Simulation summary

Crystal, System, Theory, Shortest Au-Au distance in the cluster [Å], Shortest distance to a surface Si atom [Å], Total Bader charge of the cluster [e], "μ_spin(cluster), Hirshfeld [μB]", "Adhesion energy of the cluster to the support, without cluster relaxation energy (positive = attractive) [eV]"
cluster of 6 Au atoms on adsorbate-free Si(100) in the p(2×2) buckled-dimer reconstruction, energetically best mounded or standing shape, r²SCAN+rVV10, 2.68, 2.29, -2.61, 0.0, 11.89